Relaxed structures from a DFT study of Zn on Al's site near the interface of amorphous Al2O3 on amorphous InGaZn4O7

They can include metastable forms and reference structures, such as a clean host or a free molecule. Learned potentials proposed many of the starting structures, and made any amorphous part.

A periodic cell (Al51Ga11In11O155Zn45, charge +1), relaxed in r2SCAN:
273
Lattice="11 0 0 0 11 0 0 0 25.5228" pbc="T T T"
Zn 3.623 4.346 0.101
Zn 2.516 6.806 0.065
O 2.204 0.274 0.174
Al 3.637 1.321 0.15
O 5.597 3.953 0.203
O 8.588 7.776 0.193
Zn 0.592 1.318 0.262
Al 10.651 4.59 0.368
Zn 10.575 7.888 0.435
Zn 5.124 8.66 0.385
Ga 6.672 0.519 0.513
O 7.032 9.748 0.601
In 7.535 5.843 0.657
O 3.223 8.742 0.762
Zn 8.677 2.296 1.407
O 3.032 5.641 1.445
O 6.027 7.231 1.466
O 4.053 1.818 1.801
O 10.446 1.538 1.917
O 6.936 1.357 2.132
O 7.811 3.985 2.065
O 0.798 7.65 2.129
In 7.776 8.483 2.134
O 10.849 4.512 2.175
In 5.771 3.192 2.286
Zn 4.486 6.532 2.408
Zn 1.355 5.785 2.502
O 8.679 6.633 2.625
Zn 2.35 8.841 2.573
Zn 10.752 10.887 2.844
O 9.547 9.384 3.022
Ga 3.076 0.93 3.105
O 1.714 10.634 3.112
Zn 0.345 2.805 3.176
O 4.885 4.866 3.337
In 8.962 4.824 3.639
Zn 10.458 7.668 3.558
O 3.804 7.918 3.642
O 6.971 9.613 3.698
O 2.172 2.415 3.835
Zn 6.352 0.622 3.853
O 4.437 10.976 3.902
O 5.589 2.489 4.383
O 1.948 5.49 4.423
Zn 5.274 8.96 4.442
In 3.404 3.879 4.645
Ga 8.683 10.015 4.649
O 10.209 3.369 4.741
Zn 5.748 5.754 4.844
O 10.325 0.158 4.855
O 0.937 8.366 4.9
O 9.945 6.323 5.083
Zn 2.62 7.315 5.093
Zn 1.096 10.312 5.174
O 7.569 5.019 5.283
O 7.722 0.457 5.402
O 6.349 7.381 5.61
In 0.391 4.846 5.745
Zn 4.328 0.524 5.756
Zn 9.463 1.579 5.931
Ga 8.136 6.857 5.934
O 8.907 8.659 5.879
O 4.658 4.628 6.091
O 2.471 0.227 6.219
In 6.484 3.243 6.157
O 5.125 9.759 6.223
In 10.758 7.963 6.627
O 1.844 3.588 6.652
O 3.317 7.75 6.863
Zn 6.693 10.791 6.934
Zn 1.532 1.66 6.992
O 5.442 1.454 7.076
O 8.222 2.477 7.156
Zn 5.379 8.175 7.282
O 0.602 6.175 7.439
O 0.794 9.475 7.54
Zn 2.791 9.597 7.465
O 10.721 1.498 7.589
O 8.727 6.859 7.763
Zn 4.684 5.088 7.968
O 6.281 4.043 8.201
Zn 2.367 6.789 8.229
O 6.728 9.541 8.429
Ga 1.985 3.828 8.515
O 5.6 6.731 8.529
Zn 4.241 1.189 8.592
Zn 9.737 2.882 8.563
Zn 0.053 10.86 8.639
Zn 6.999 2.335 8.775
O 2.561 2.105 8.88
Zn 7.309 5.62 8.862
Zn 10.251 5.729 8.932
O 3.871 10.293 8.946
O 3.13 5.116 9.117
In 8.379 8.484 9.182
O 8.797 4.477 9.348
O 0.398 4.011 9.398
O 9.504 10.159 9.666
O 5.705 1.39 9.933
O 2.367 7.723 9.859
O 8.559 2.045 10.054
Zn 5.683 10.212 10.077
O 10.402 7.166 10.233
O 1.16 10.972 10.262
O 7.511 7.055 10.424
Zn 5.505 7.256 10.396
In 2.834 9.599 10.712
Ga 8.548 0.379 10.805
In 2.147 1.698 10.983
Ga 1.053 7.265 11.034
Ga 8.41 3.673 11.11
Zn 3.449 5.104 11.227
O 4.769 8.828 11.244
O 6.587 3.915 11.319
O 7.183 10.32 11.307
Ga 5.404 2.477 11.384
Zn 0.4 4.393 11.366
Zn 10.772 9.999 11.41
O 3.698 3.183 11.475
Zn 8.96 6.935 11.748
O 3.491 0.305 11.807
O 9.598 4.934 11.829
O 4.926 6.139 11.937
O 1.683 5.77 12.014
O 1.172 8.813 12.024
O 0.709 2.659 12.143
O 9.748 0.427 12.179
O 9.39 8.662 12.614
Zn 6.457 5.297 12.763
O 8.431 2.635 12.854
Zn 4.737 7.835 12.996
Zn 7.732 9.586 13.017
O 5.629 1.622 13.11
Ga 10.167 1.992 13.13
Al 4.121 0.522 13.414
O 7.995 6.237 13.582
Zn 10.995 8.583 13.68
Zn 9.647 5.26 13.787
O 2.991 7.524 13.844
Al 1.974 6.064 13.994
Ga 7.101 2.42 14.106
Zn 1.566 2.673 14.133
Zn 4.306 3.257 14.071
O 6.347 8.331 14.09
O 2.712 4.419 14.182
O 0.178 6.662 14.167
O 3.189 1.656 14.277
O 6.179 4.074 14.317
O 4.225 9.97 14.33
O 0.208 1.215 14.378
O 10.488 3.691 14.376
O 7.2 10.659 14.579
O 1.232 9.605 14.82
Al 2.852 8.897 14.933
Al 7.571 7.309 14.958
Al 5.791 9.77 15.253
Al 0.356 10.978 15.535
O 7.796 1.901 15.747
O 9.077 7.794 15.799
O 1.758 5.984 15.916
O 9.697 10.402 15.929
Al 8.124 0.192 15.96
Al 5.882 4.777 16.049
O 4.32 5.692 15.973
Al 0.125 6.714 16.004
O 4.588 3.248 16.138
Al 10.735 3.756 16.099
Al 2.92 4.455 16.106
O 1.475 3.242 16.223
O 6.788 6.382 16.203
O 5.325 0.161 16.547
O 10.078 5.398 16.556
O 3.178 8.374 16.574
O 6.432 8.921 16.686
O 0.879 0.532 17.04
O 7.383 4.153 16.977
O 0.317 8.177 17.042
Al 9.716 8.95 16.955
Al 4.835 1.791 17.1
O 9.831 2.856 17.246
Al 3.535 6.495 17.396
Al 1.609 1.989 17.504
Al 7.943 2.517 17.537
Al 8.547 5.349 17.544
O 7.734 0.074 17.713
Al 6.427 7.464 17.78
Al 1.901 8.614 17.822
O 3.276 1.533 17.916
O 3.039 4.733 17.888
Al 6.091 10.263 17.978
O 6.149 2.347 18.212
O 5.042 6.533 18.409
O 7.791 6.607 18.542
O 2.426 7.165 18.607
O 9.435 9.428 18.645
O 2.223 10.026 18.78
O 1.085 2.937 18.892
O 8.786 1.912 19.126
Al 10.197 3.084 19.108
O 9.174 4.585 19.099
O 5.949 8.82 19.05
Al 8.926 0.143 19.24
Al 3.334 0.325 19.215
O 5.093 0.14 19.317
Al 2.481 4.169 19.437
Al 5.719 3.117 19.731
O 0.712 8.382 20.042
Al 9.986 8.516 20.045
O 3.917 3.148 20.081
O 6.453 4.709 20.057
O 1.145 5.266 20.075
Al 5.198 5.958 20.078
O 10.682 0.212 20.249
Al 8.178 5.631 20.155
Al 2.027 6.938 20.316
Al 1.213 10.092 20.384
O 9.305 7.017 20.466
O 7.725 10.796 20.549
O 3.576 5.641 20.645
Al 5.018 8.676 20.561
O 2.466 0.388 20.751
Al 6.081 0.376 20.88
O 10.566 3.035 20.945
O 3.272 8.385 20.928
O 5.851 2.095 21.159
O 5.849 7.197 21.18
Al 0.616 4.347 21.465
Al 10.702 1.412 21.622
O 9.541 9.209 21.641
O 5.264 10.01 21.672
Al 4.162 2.7 21.863
O 2.264 3.789 22.044
O 8.358 5.564 22.033
O 1.796 6.665 22.128
Al 9.006 7.308 22.19
Al 8.386 10.484 22.225
O 1.078 9.851 22.298
Al 2.371 0.272 22.535
O 9.187 1.143 22.471
Al 3.314 5.407 22.52
Al 2.871 8.172 22.692
O 3.92 1.191 22.783
O 4.72 4.136 22.829
O 0.995 1.399 22.868
O 6.819 0.346 22.997
O 10.788 4.852 22.964
O 7.624 7.989 22.995
O 4.172 6.968 23.137
Al 5.948 7.295 23.079
Al 8.967 4.605 23.345
O 10.396 7.496 23.298
Al 10.632 9.305 23.346
O 7.561 3.411 23.409
Al 5.069 10.602 23.409
Al 7.894 1.684 23.54
O 3.263 9.889 23.54
Al 0.773 6.364 23.646
Zn 1.558 3.139 23.791
O 8.982 9.971 23.889
Al 6.053 4.264 23.997
O 5.778 8.919 24.116
O 2.416 5.267 24.152
O 6.484 5.948 24.207
O 1.878 7.914 24.207
Al 7.729 8.91 24.566
O 3.018 2.728 24.958
O 5.061 0.423 25.117
O 9.057 4.823 25.121
O 0.304 9.571 25.066
Al 2.129 9.575 25.055
O 0.194 3.077 25.201
O 8.03 1.494 25.268
O 0.388 6.125 25.44

A periodic cell (Al51Ga11In11O155Zn45, charge -1), relaxed in r2SCAN:
273
Lattice="11 0 0 0 11 0 0 0 25.5228" pbc="T T T"
O 2.194 0.287 0.145
Al 3.628 1.328 0.141
Zn 3.601 4.379 0.066
Zn 2.482 6.815 0.091
Zn 0.551 1.286 0.239
O 5.6 3.977 0.197
O 8.58 7.772 0.179
Al 10.639 4.578 0.364
Zn 10.565 7.891 0.437
Zn 5.104 8.662 0.376
Ga 6.658 0.514 0.515
O 7.03 9.748 0.592
In 7.519 5.83 0.659
O 3.218 8.778 0.769
Zn 8.67 2.282 1.409
O 6.005 7.227 1.434
O 3.014 5.626 1.454
O 4.042 1.821 1.789
O 10.43 1.521 1.916
O 6.917 1.352 2.132
O 7.806 3.956 2.066
O 0.79 7.644 2.123
In 7.758 8.464 2.127
O 10.835 4.504 2.169
In 5.756 3.192 2.28
Zn 4.469 6.538 2.395
Zn 1.344 5.773 2.502
O 8.632 6.594 2.587
Zn 2.343 8.846 2.575
Zn 10.736 10.874 2.853
O 9.531 9.365 3.01
Ga 3.067 0.925 3.095
O 1.699 10.636 3.102
Zn 0.344 2.795 3.163
O 4.901 4.88 3.317
In 8.959 4.813 3.633
Zn 10.467 7.681 3.568
O 3.789 7.915 3.634
O 6.951 9.575 3.679
O 2.17 2.418 3.82
Zn 6.33 0.618 3.853
O 4.425 10.967 3.876
O 5.524 2.512 4.391
O 1.949 5.467 4.41
Zn 5.248 8.973 4.449
In 3.439 3.861 4.625
Ga 8.65 10.008 4.639
O 10.216 3.366 4.728
Zn 5.759 5.751 4.83
O 10.304 0.142 4.851
O 0.929 8.364 4.894
O 9.947 6.314 5.052
Zn 2.608 7.289 5.078
Zn 1.073 10.31 5.192
O 7.577 5.005 5.283
O 7.678 0.438 5.378
O 6.366 7.375 5.588
Zn 4.321 0.53 5.736
In 0.397 4.837 5.735
Zn 9.455 1.581 5.918
Ga 8.142 6.85 5.924
O 8.917 8.646 5.859
O 4.645 4.662 6.084
O 2.461 0.238 6.203
In 6.471 3.242 6.173
O 5.069 9.749 6.238
In 10.764 7.962 6.63
O 1.839 3.586 6.661
O 3.277 7.709 6.84
Zn 6.662 10.784 6.924
Zn 1.53 1.659 7.001
O 5.426 1.46 7.065
O 8.221 2.477 7.145
Zn 5.365 8.128 7.243
O 0.586 6.162 7.435
Zn 2.852 9.589 7.413
O 0.813 9.473 7.527
O 10.729 1.49 7.608
O 8.741 6.864 7.753
Zn 4.68 5.112 7.966
O 6.252 4.036 8.204
Zn 2.353 6.793 8.232
O 6.778 9.612 8.448
Zn 9.712 2.874 8.539
Ga 1.981 3.833 8.518
O 5.595 6.747 8.549
Zn 4.242 1.186 8.583
Zn 0.07 10.849 8.639
Zn 6.992 2.336 8.77
Zn 7.3 5.621 8.848
O 2.573 2.119 8.894
Zn 10.245 5.722 8.934
O 3.866 10.3 8.936
O 3.123 5.119 9.129
In 8.369 8.495 9.158
O 8.793 4.472 9.345
O 0.401 4.01 9.413
O 9.528 10.143 9.691
O 5.695 1.396 9.937
O 2.379 7.717 9.869
O 8.56 2.042 10.062
Zn 5.702 10.226 10.074
O 10.426 7.15 10.242
O 1.175 10.976 10.264
O 7.527 7.078 10.431
Zn 5.522 7.282 10.4
In 2.848 9.609 10.691
Ga 8.561 0.374 10.811
In 2.151 1.704 10.981
Ga 1.071 7.265 11.046
Ga 8.419 3.68 11.095
Zn 3.463 5.114 11.21
O 6.598 3.91 11.337
O 4.768 8.843 11.256
Ga 5.41 2.478 11.384
Zn 0.404 4.401 11.367
Zn 10.788 9.996 11.403
O 7.176 10.369 11.351
O 3.707 3.191 11.512
Zn 8.975 6.949 11.74
O 3.484 0.314 11.821
O 9.602 4.938 11.834
O 4.931 6.141 11.945
O 1.694 5.77 12.034
O 1.185 8.813 12.033
O 9.774 0.431 12.18
O 0.721 2.667 12.157
O 9.392 8.656 12.639
Zn 6.461 5.305 12.762
O 8.443 2.644 12.869
Zn 4.731 7.844 12.985
Zn 7.736 9.588 13.019
O 5.628 1.631 13.125
Ga 10.174 1.991 13.126
Al 4.119 0.531 13.421
O 7.992 6.235 13.595
Zn 0.005 8.59 13.678
Zn 9.65 5.272 13.784
O 2.995 7.528 13.859
Al 1.984 6.066 14.001
Ga 7.105 2.428 14.107
Zn 1.567 2.679 14.137
Zn 4.304 3.263 14.051
O 6.34 8.334 14.098
O 2.714 4.421 14.2
O 0.191 6.67 14.185
O 3.189 1.659 14.294
O 6.179 4.079 14.323
O 4.224 9.98 14.34
O 0.197 1.236 14.403
O 10.503 3.717 14.386
O 7.203 10.657 14.593
O 1.235 9.62 14.825
Al 2.853 8.907 14.937
Al 7.565 7.311 14.958
Al 5.791 9.771 15.255
Al 0.357 10.989 15.546
O 7.796 1.904 15.755
O 9.058 7.802 15.814
O 1.775 5.99 15.935
O 9.698 10.409 15.938
Al 8.123 0.195 15.968
Al 5.881 4.781 16.048
O 4.322 5.692 15.979
Al 0.145 6.714 16.015
O 4.59 3.25 16.142
Al 10.743 3.766 16.106
Al 2.933 4.444 16.119
O 1.478 3.244 16.236
O 6.785 6.387 16.208
O 5.326 0.167 16.553
O 10.089 5.41 16.576
O 3.175 8.385 16.579
O 6.414 8.922 16.693
O 7.386 4.162 16.975
O 0.318 8.184 17.042
Al 9.715 8.954 16.956
O 0.879 0.534 17.052
Al 4.837 1.796 17.106
O 9.831 2.87 17.249
Al 3.522 6.487 17.396
Al 1.608 1.99 17.514
Al 7.947 2.53 17.538
Al 8.547 5.358 17.547
O 7.732 0.065 17.719
Al 6.418 7.465 17.782
Al 1.902 8.619 17.829
O 3.277 1.53 17.917
O 3.041 4.728 17.9
Al 6.085 10.265 17.985
O 6.157 2.352 18.213
O 5.033 6.536 18.41
O 7.785 6.611 18.546
O 2.419 7.164 18.605
O 9.432 9.426 18.646
O 2.231 10.025 18.789
O 1.083 2.936 18.901
O 8.789 1.911 19.122
Al 10.199 3.088 19.113
O 9.165 4.585 19.102
O 5.941 8.822 19.053
Al 8.924 0.142 19.244
Al 3.334 0.33 19.222
O 5.093 0.148 19.323
Al 2.49 4.181 19.461
Al 5.723 3.111 19.738
O 0.707 8.382 20.027
Al 9.983 8.517 20.046
O 3.929 3.143 20.062
O 6.452 4.71 20.055
O 1.128 5.269 20.075
Al 5.189 5.953 20.076
O 10.676 0.208 20.249
Al 8.172 5.634 20.159
Al 2.016 6.934 20.314
Al 1.215 10.087 20.39
O 9.301 7.018 20.466
O 7.721 10.794 20.549
O 3.566 5.635 20.635
Al 5.006 8.672 20.562
O 2.458 0.393 20.751
Al 6.08 0.38 20.897
O 10.558 3.031 20.946
O 3.262 8.386 20.923
O 5.852 2.099 21.166
O 5.847 7.194 21.169
Al 0.631 4.33 21.468
Al 10.699 1.408 21.627
O 9.542 9.206 21.639
O 5.258 10.005 21.669
Al 4.114 2.718 21.858
O 2.282 3.757 21.999
O 8.359 5.564 22.032
O 1.79 6.667 22.121
Al 9.01 7.308 22.194
Al 8.385 10.477 22.225
O 1.081 9.834 22.291
Al 2.36 0.272 22.538
O 9.177 1.141 22.466
Al 3.301 5.407 22.531
Al 2.857 8.174 22.696
O 3.914 1.191 22.767
O 4.718 4.144 22.817
O 0.984 1.387 22.864
O 6.812 0.343 22.985
O 10.789 4.844 22.958
O 7.619 7.995 22.98
O 4.17 6.975 23.117
Al 5.942 7.298 23.072
Al 8.972 4.602 23.342
O 10.4 7.49 23.299
O 7.558 3.411 23.399
Al 10.642 9.299 23.36
Al 5.055 10.602 23.406
Al 7.882 1.683 23.534
O 3.261 9.894 23.535
Al 0.795 6.354 23.657
Zn 1.56 3.13 23.803
O 8.979 9.967 23.883
Al 6.048 4.27 23.987
O 2.397 5.268 24.133
O 5.774 8.92 24.109
O 6.486 5.952 24.186
O 1.874 7.929 24.204
Al 7.723 8.908 24.562
O 3.05 2.738 24.93
O 5.053 0.426 25.108
O 9.045 4.82 25.115
O 0.288 9.596 25.082
Al 2.116 9.574 25.053
O 0.168 3.061 25.208
O 8.012 1.491 25.263
O 0.37 6.12 25.442

A periodic cell (Al51Ga11In11O155Zn45, charge +1), relaxed in r2SCAN:
273
Lattice="11 0 0 0 11 0 0 0 25.5228" pbc="T T T"
O 5.504 3.696 0.211
Zn 2.521 6.781 0.155
O 8.645 7.769 0.209
Zn 0.429 1.064 0.315
Al 10.672 4.512 0.365
Ga 6.642 0.488 0.5
Zn 10.616 7.831 0.525
Zn 5.123 8.633 0.467
O 7.037 9.721 0.585
In 7.635 5.879 0.675
O 3.223 8.823 0.729
Zn 3.619 3.968 0.76
O 3.495 2.002 1.143
Zn 8.757 2.287 1.281
O 3.033 5.63 1.54
O 6.046 7.206 1.479
O 10.396 1.463 1.974
O 7.947 3.971 2.016
O 6.834 1.373 2.078
O 10.875 4.498 2.163
O 0.815 7.634 2.156
In 7.787 8.48 2.151
In 5.99 3.293 2.364
Zn 4.489 6.574 2.454
Zn 1.345 5.773 2.573
O 8.656 6.599 2.593
Zn 2.349 8.916 2.555
O 1.687 10.749 2.56
Ga 2.986 1.058 2.733
Zn 10.793 10.837 2.948
O 9.526 9.373 3.04
Zn 0.326 2.78 3.154
O 4.926 4.886 3.309
O 4.344 0.205 3.602
O 2.229 2.527 3.624
Zn 10.499 7.724 3.628
O 3.773 7.978 3.618
In 9.025 4.835 3.657
O 6.92 9.613 3.653
Zn 6.314 0.625 3.821
O 5.637 2.552 4.342
O 1.975 5.503 4.454
Zn 5.304 8.892 4.454
O 10.246 3.366 4.738
In 3.425 3.875 4.663
Ga 8.624 10.029 4.65
O 10.29 0.158 4.877
Zn 5.771 5.745 4.86
O 0.915 8.414 4.926
O 9.988 6.307 5.064
Zn 2.595 7.354 5.088
O 7.598 5.033 5.273
O 7.659 0.462 5.354
Zn 4.23 0.559 5.52
Zn 0.881 10.289 5.547
O 6.353 7.4 5.58
In 0.424 4.832 5.766
O 8.921 8.632 5.809
Zn 9.451 1.607 5.938
Ga 8.135 6.862 5.926
O 4.67 4.654 6.083
O 4.997 9.808 6.128
O 2.438 0.255 6.176
In 6.479 3.228 6.195
O 1.895 3.584 6.645
In 10.723 7.905 6.691
O 3.301 7.743 6.84
O 5.314 1.482 6.927
Zn 6.568 10.857 6.882
Zn 1.574 1.668 7.072
O 8.214 2.461 7.17
Zn 5.389 8.206 7.255
Zn 2.927 9.629 7.375
O 0.617 6.142 7.462
O 0.773 9.506 7.481
O 10.745 1.497 7.601
O 8.783 6.914 7.741
Zn 4.703 5.138 7.968
O 6.265 4.05 8.201
Zn 2.39 6.811 8.231
O 6.713 9.604 8.36
Zn 4.268 1.215 8.534
Ga 2.009 3.855 8.522
O 5.62 6.771 8.527
Zn 9.752 2.872 8.569
Zn 0.061 10.863 8.666
Zn 7.046 2.399 8.829
O 2.589 2.133 8.891
Zn 7.314 5.632 8.875
O 3.875 10.33 8.923
Zn 10.264 5.714 8.978
O 3.149 5.138 9.127
In 8.313 8.539 9.164
O 8.802 4.469 9.345
O 0.424 4.002 9.415
O 9.518 10.152 9.677
O 5.716 1.411 9.902
O 2.371 7.742 9.854
O 8.599 2.05 10.09
Zn 5.682 10.241 10.059
O 10.445 7.153 10.25
O 1.171 10.981 10.27
O 7.533 7.079 10.417
Zn 5.519 7.278 10.393
In 2.85 9.619 10.685
Ga 8.568 0.373 10.823
In 2.16 1.708 10.982
Ga 8.438 3.684 11.125
Ga 1.088 7.269 11.052
Zn 3.476 5.114 11.223
O 4.768 8.843 11.24
O 6.611 3.908 11.328
O 7.196 10.311 11.294
Ga 5.418 2.474 11.374
Zn 0.427 4.4 11.385
Zn 10.788 9.99 11.424
O 3.718 3.193 11.507
Zn 8.986 6.948 11.729
O 3.513 0.323 11.792
O 9.622 4.946 11.835
O 4.946 6.142 11.94
O 1.712 5.774 12.04
O 1.196 8.815 12.04
O 9.763 0.417 12.203
O 0.722 2.658 12.155
O 9.393 8.647 12.636
Zn 6.468 5.299 12.767
O 8.447 2.647 12.886
Zn 4.73 7.844 12.977
Zn 7.726 9.571 13.009
O 5.648 1.615 13.104
Ga 10.178 1.988 13.133
Al 4.132 0.533 13.402
O 8.001 6.225 13.597
Zn 0.001 8.566 13.682
Zn 9.67 5.284 13.792
O 3.009 7.532 13.874
Zn 4.304 3.264 14.041
Al 2.003 6.074 14.017
Ga 7.101 2.417 14.115
Zn 1.567 2.682 14.14
O 6.333 8.306 14.105
O 2.716 4.426 14.221
O 0.217 6.659 14.225
O 3.195 1.666 14.264
O 6.167 4.065 14.324
O 4.223 9.984 14.319
O 0.196 1.246 14.418
O 10.518 3.719 14.379
O 7.198 10.623 14.596
O 1.22 9.611 14.809
Al 2.846 8.927 14.929
Al 7.574 7.301 14.96
Al 5.773 9.748 15.249
Al 0.358 10.981 15.537
O 7.753 1.878 15.776
O 9.047 7.822 15.824
Al 8.11 0.175 15.969
O 4.349 5.694 15.989
O 1.825 6.016 15.984
O 9.701 10.427 15.963
Al 10.731 3.752 16.101
Al 2.953 4.427 16.126
Al 5.877 4.751 16.055
Al 0.178 6.702 16.058
O 1.476 3.238 16.249
O 4.579 3.231 16.162
O 6.876 6.334 16.245
O 5.308 0.152 16.562
O 10.075 5.405 16.57
O 3.175 8.451 16.586
O 6.341 8.877 16.695
O 0.946 0.475 17.039
O 7.341 4.112 16.993
Al 9.728 8.957 16.956
Al 4.826 1.775 17.13
O 0.33 8.194 17.068
O 9.82 2.829 17.225
Al 3.485 6.497 17.375
Al 1.612 1.96 17.508
Al 8.47 5.378 17.487
Al 7.919 2.509 17.559
O 7.705 0.004 17.72
Al 6.404 7.446 17.799
Al 1.919 8.691 17.838
O 3.045 4.729 17.902
O 3.275 1.524 17.974
Al 6.047 10.223 17.975
O 6.129 2.298 18.289
O 5.009 6.532 18.413
O 7.734 6.572 18.596
O 2.412 7.21 18.602
O 9.438 9.39 18.659
O 1.065 2.912 18.897
O 2.208 10.055 18.907
O 9.127 4.553 19.04
O 8.8 1.859 19.115
Al 10.176 3.083 19.058
O 5.972 8.794 19.078
Al 8.885 0.087 19.211
O 5.066 0.081 19.344
Al 3.32 0.359 19.32
Al 2.457 4.16 19.423
Al 5.642 3.025 19.822
O 1.126 5.282 20.041
Al 5.205 5.891 20.046
Al 10.005 8.473 20.045
O 3.839 3.101 20.101
O 6.421 4.609 20.093
Al 8.175 5.581 20.137
O 0.728 8.371 20.151
O 10.687 0.168 20.261
Al 2.024 6.934 20.305
O 9.35 6.949 20.452
Al 1.233 10.085 20.497
O 7.699 10.777 20.548
O 3.576 5.601 20.614
Al 5.028 8.586 20.558
Al 6.04 0.296 20.878
O 2.568 0.371 20.947
O 10.499 3.078 20.906
O 3.285 8.318 20.939
O 5.876 7.11 21.178
O 5.63 1.961 21.275
Al 0.605 4.357 21.419
Al 10.571 1.43 21.521
O 9.506 9.15 21.632
O 5.289 9.911 21.692
Al 3.915 2.736 21.914
O 2.228 3.776 22.029
O 8.375 5.508 22.02
O 1.819 6.581 22.149
Al 9.021 7.263 22.164
Al 8.385 10.444 22.207
O 9.091 1.139 22.414
O 1.055 9.84 22.416
Al 3.335 5.361 22.455
Al 2.225 0.279 22.737
Al 2.932 8.1 22.697
O 0.809 1.396 22.76
O 4.679 4.105 22.838
O 6.811 0.218 23.035
O 10.817 4.761 22.999
O 7.65 7.88 23.031
O 4.204 6.884 23.111
Al 5.99 7.146 23.09
O 3.528 1.549 23.253
O 10.4 7.456 23.287
O 7.502 3.362 23.432
Al 8.918 4.552 23.356
Al 10.616 9.26 23.4
Al 7.83 1.632 23.526
O 3.367 9.815 23.472
Al 5.215 10.261 23.46
Zn 1.077 3.019 23.697
Al 0.762 6.362 23.652
O 8.986 9.937 23.878
Al 5.972 4.181 24.057
O 2.516 5.294 24.169
O 1.921 7.852 24.199
O 5.822 8.726 24.177
O 6.484 5.837 24.279
Al 7.768 8.846 24.58
O 2.334 4.002 24.821
O 2.063 0.343 25.029
O 5.062 0.277 25.043
Al 2.111 9.505 24.977
Al 3.596 1.248 25.053
O 9.084 4.826 25.102
O 0.288 9.502 25.134
O 8.011 1.427 25.242
O 10.916 2.865 25.285
O 0.428 6.054 25.428
